Computed values

DFT-HSE06 run on Al₂BAs₃ (space group #44) finished: V/N = 19.5 Å^3/atom
DFT-r2SCAN run on indium gallium aluminum antimonide In₂Ga₂AlSb₅ (space group #119) finished: V/N = 31.4 Å^3/atom